[r2SCAN+U] BaMnTeO6 in P312: mean vibrational wavenumber of the Ba sublattice = 94 cm⁻¹, mean vibrational wavenumber of the Mn sublattice = 347 cm⁻¹, mean vibrational wavenumber of the Te sublattice = 251 cm⁻¹, mean vibrational wavenumber of the O sublattice = 461 cm⁻¹
[r2SCAN] BaSr2F6 in I4/mmm: mean vibrational wavenumber of the Ba sublattice = 116 cm⁻¹, mean vibrational wavenumber of the Sr sublattice = 143 cm⁻¹, mean vibrational wavenumber of the F sublattice = 238 cm⁻¹
[r2SCAN+rVV10] Sr2GeTe2S2 in P21/m: mean vibrational wavenumber of the Sr sublattice = 97 cm⁻¹, mean vibrational wavenumber of the Ge sublattice = 198 cm⁻¹, mean vibrational wavenumber of the Te sublattice = 83 cm⁻¹, mean vibrational wavenumber of the S sublattice = 232 cm⁻¹
[r2SCAN] ZrSnO4 in Cmmm: mean vibrational wavenumber of the Zr sublattice = 222 cm⁻¹, mean vibrational wavenumber of the Sn sublattice = 209 cm⁻¹, mean vibrational wavenumber of the O sublattice = 443 cm⁻¹
[r2SCAN] AgZn2BO4 in I-42m: mean vibrational wavenumber of the Ag sublattice = 97 cm⁻¹, mean vibrational wavenumber of the Zn sublattice = 176 cm⁻¹, mean vibrational wavenumber of the B sublattice = 793 cm⁻¹, mean vibrational wavenumber of the O sublattice = 495 cm⁻¹
[r2SCAN] CrB-type SrGe: mean vibrational wavenumber of the Sr sublattice = 109 cm⁻¹, mean vibrational wavenumber of the Ge sublattice = 129 cm⁻¹
[r2SCAN] Ca2MgPd2 in Immm: mean vibrational wavenumber of the Ca sublattice = 155 cm⁻¹, mean vibrational wavenumber of the Mg sublattice = 222 cm⁻¹, mean vibrational wavenumber of the Pd sublattice = 94 cm⁻¹
[r2SCAN+U] Ba2FeAs2O6 in C2/m: mean vibrational wavenumber of the Ba sublattice = 101 cm⁻¹, mean vibrational wavenumber of the Fe sublattice = 187 cm⁻¹, mean vibrational wavenumber of the As sublattice = 247 cm⁻¹, mean vibrational wavenumber of the O sublattice = 368 cm⁻¹
[r2SCAN] BaCu2As2 in I4/mmm: mean vibrational wavenumber of the Ba sublattice = 86 cm⁻¹, mean vibrational wavenumber of the Cu sublattice = 121 cm⁻¹, mean vibrational wavenumber of the As sublattice = 140 cm⁻¹
[r2SCAN+U] NiO in Fm-3m: mean vibrational wavenumber of the Ni sublattice = 232 cm⁻¹, mean vibrational wavenumber of the O sublattice = 418 cm⁻¹
[r2SCAN] SrRuVO6 in P3: mean vibrational wavenumber of the Sr sublattice = 121 cm⁻¹, mean vibrational wavenumber of the Ru sublattice = 249 cm⁻¹, mean vibrational wavenumber of the V sublattice = 312 cm⁻¹, mean vibrational wavenumber of the O sublattice = 435 cm⁻¹
[r2SCAN+U] Bi12MnO20 in C2: mean vibrational wavenumber of the Bi sublattice = 104 cm⁻¹, mean vibrational wavenumber of the Mn sublattice = 306 cm⁻¹, mean vibrational wavenumber of the O sublattice = 359 cm⁻¹
[r2SCAN] Ba2CuPO in P21/m: mean vibrational wavenumber of the Ba sublattice = 90 cm⁻¹, mean vibrational wavenumber of the Cu sublattice = 139 cm⁻¹, mean vibrational wavenumber of the P sublattice = 218 cm⁻¹, mean vibrational wavenumber of the O sublattice = 255 cm⁻¹
[r2SCAN] HfZrGe2O8 in I-4m2: mean vibrational wavenumber of the Hf sublattice = 160 cm⁻¹, mean vibrational wavenumber of the Zr sublattice = 232 cm⁻¹, mean vibrational wavenumber of the Ge sublattice = 314 cm⁻¹, mean vibrational wavenumber of the O sublattice = 476 cm⁻¹
[r2SCAN] Co3Al3Si4 in Im-3m: mean vibrational wavenumber of the Co sublattice = 257 cm⁻¹, mean vibrational wavenumber of the Al sublattice = 256 cm⁻¹, mean vibrational wavenumber of the Si sublattice = 293 cm⁻¹
[r2SCAN] Cd2OSe in Cmc21: mean vibrational wavenumber of the Cd sublattice = 104 cm⁻¹, mean vibrational wavenumber of the O sublattice = 373 cm⁻¹, mean vibrational wavenumber of the Se sublattice = 128 cm⁻¹
[r2SCAN+rVV10] RbDyZnTe3 in Cmcm: mean vibrational wavenumber of the Rb sublattice = 68 cm⁻¹, mean vibrational wavenumber of the Dy sublattice = 92 cm⁻¹, mean vibrational wavenumber of the Zn sublattice = 128 cm⁻¹, mean vibrational wavenumber of the Te sublattice = 100 cm⁻¹
[r2SCAN] RbZn4As2P in P4/mmm: DOS-weighted average phonon frequency ω_av = 133 cm⁻¹, Debye temperature θ_D from the average phonon frequency = 255 K, max. phononic bandgap width = 0 cm⁻¹, ZPE = 24.7 meV atom⁻¹, specific heat capacity at constant volume c_V (T = 298 K) = 0.362 J g⁻¹ K⁻¹
[r2SCAN+rVV10] K4OBr2 in I4/mmm: mean vibrational wavenumber of the K sublattice = 110 cm⁻¹, mean vibrational wavenumber of the O sublattice = 291 cm⁻¹, mean vibrational wavenumber of the Br sublattice = 65 cm⁻¹
[r2SCAN] AlNbO4 in P2/c: mean vibrational wavenumber of the Al sublattice = 390 cm⁻¹, mean vibrational wavenumber of the Nb sublattice = 252 cm⁻¹, mean vibrational wavenumber of the O sublattice = 485 cm⁻¹
[r2SCAN] MgZnGeO4 in P4122: mean vibrational wavenumber of the Mg sublattice = 349 cm⁻¹, mean vibrational wavenumber of the Zn sublattice = 184 cm⁻¹, mean vibrational wavenumber of the Ge sublattice = 295 cm⁻¹, mean vibrational wavenumber of the O sublattice = 474 cm⁻¹
[r2SCAN] BaCu2Ga in R-3m: mean vibrational wavenumber of the Ba sublattice = 68 cm⁻¹, mean vibrational wavenumber of the Cu sublattice = 139 cm⁻¹, mean vibrational wavenumber of the Ga sublattice = 138 cm⁻¹
[r2SCAN+rVV10] AgGaSnSe4 in I-4: mean vibrational wavenumber of the Ag sublattice = 77 cm⁻¹, mean vibrational wavenumber of the Ga sublattice = 172 cm⁻¹, mean vibrational wavenumber of the Sn sublattice = 143 cm⁻¹, mean vibrational wavenumber of the Se sublattice = 146 cm⁻¹
[r2SCAN] K3Ca2RuO6 in C2/m: mean vibrational wavenumber of the K sublattice = 151 cm⁻¹, mean vibrational wavenumber of the Ca sublattice = 237 cm⁻¹, mean vibrational wavenumber of the Ru sublattice = 244 cm⁻¹, mean vibrational wavenumber of the O sublattice = 385 cm⁻¹
[r2SCAN] ZrIr3B4 in P63/m: mean vibrational wavenumber of the Zr sublattice = 197 cm⁻¹, mean vibrational wavenumber of the Ir sublattice = 140 cm⁻¹, mean vibrational wavenumber of the B sublattice = 500 cm⁻¹
[r2SCAN] ScCoC2 in P4/nmm: mean vibrational wavenumber of the Sc sublattice = 248 cm⁻¹, mean vibrational wavenumber of the Co sublattice = 265 cm⁻¹, mean vibrational wavenumber of the C sublattice = 589 cm⁻¹
[r2SCAN] LiAl(CN2)2 in Pbcn: mean vibrational wavenumber of the Li sublattice = 289 cm⁻¹, mean vibrational wavenumber of the Al sublattice = 373 cm⁻¹, mean vibrational wavenumber of the C sublattice = 897 cm⁻¹, mean vibrational wavenumber of the N sublattice = 627 cm⁻¹
[r2SCAN] half-Heusler DyPtSb: mean vibrational wavenumber of the Dy sublattice = 124 cm⁻¹, mean vibrational wavenumber of the Pt sublattice = 93 cm⁻¹, mean vibrational wavenumber of the Sb sublattice = 134 cm⁻¹
[r2SCAN] Sr-åkermanite (Sr2MgSi2O7) in P-421m: mean vibrational wavenumber of the Sr sublattice = 133 cm⁻¹, mean vibrational wavenumber of the Mg sublattice = 369 cm⁻¹, mean vibrational wavenumber of the Si sublattice = 592 cm⁻¹, mean vibrational wavenumber of the O sublattice = 479 cm⁻¹
[r2SCAN+U] FeCrIrO6 in P-31c: mean vibrational wavenumber of the Fe sublattice = 201 cm⁻¹, mean vibrational wavenumber of the Cr sublattice = 274 cm⁻¹, mean vibrational wavenumber of the Ir sublattice = 184 cm⁻¹, mean vibrational wavenumber of the O sublattice = 459 cm⁻¹
[r2SCAN] high-pressure orthorhombic FeP4: mean vibrational wavenumber of the Fe sublattice = 299 cm⁻¹, mean vibrational wavenumber of the P sublattice = 345 cm⁻¹
[r2SCAN] EuHBr in P4/nmm: mean vibrational wavenumber of the Eu sublattice = 86 cm⁻¹, mean vibrational wavenumber of the H sublattice = 860 cm⁻¹, mean vibrational wavenumber of the Br sublattice = 102 cm⁻¹